First-principles data

[B3LYP-D4/C-PCM with 12 explicit outer waters] SnCl2(OH)⁻ (aq), trigonal pyramidal, singlet: average first-shell Sn–Cl distance = 2.606 Å, average Sn–OH bond length = 2.111 Å, total number of HBs donated to the outer solvating waters = 0.00, number of H-bonds accepted from outer-shell waters = 5
[B3LYP-D4/C-PCM with 12 explicit outer waters] aqueous [SnCl6]²⁻, octahedral, singlet: average first-shell Sn–Cl distance = 2.488 Å, total number of HBs donated to the outer solvating waters = 0.00, number of H-bonds accepted from outer-shell waters = 8
[B3LYP-D4/C-PCM with 12 explicit outer waters] aqueous [SnCl(H2O)5]³⁺, octahedral, singlet: average first-shell Sn–Cl distance = 2.373 Å, average Sn–OH₂ bond length = 2.106 Å, total number of HBs donated to the outer solvating waters = 9, number of H-bonds accepted from outer-shell waters = 1
[B3LYP-D4/C-PCM with 12 explicit outer waters] aqueous [SnCl3(H2O)3]⁺, octahedral, singlet: average first-shell Sn–Cl distance = 2.425 Å, average Sn–OH₂ bond length = 2.131 Å, total number of HBs donated to the outer solvating waters = 6, number of H-bonds accepted from outer-shell waters = 1
[B3LYP-D4/C-PCM with 12 explicit outer waters] [SnCl4]²⁻ dissolved in water, seesaw, singlet (remark: a species may have a lower form): average first-shell Sn–Cl distance = 2.736 Å, total number of HBs donated to the outer solvating waters = 0.00, number of H-bonds accepted from outer-shell waters = 9
[B3LYP-D4/C-PCM with 12 explicit outer waters] aqueous [SnCl5(H2O)]⁻, octahedral, singlet: average first-shell Sn–Cl distance = 2.469 Å, average Sn–OH₂ bond length = 2.161 Å, total number of HBs donated to the outer solvating waters = 2, number of H-bonds accepted from outer-shell waters = 4